GaAl2BAs4 in R3m, No. 160; GGA-PBEsol; formation energy per atom -0.1 eV atom⁻¹
CsKRb2Mg4P4 in I4mm, +2% biaxial strain in the (100) plane; PBE0; calculated band-gap energy 2.7 eV
BiGa2Al3As6 in P3m1; r²SCAN+SOC; formation energy per atom -0.4 eV atom⁻¹
LaIrGe in P4/nmm; PET-OMat-S (machine-learned potential); lowest optical phonon frequency at Γ (imaginary shown as negative) 95.45 1/cm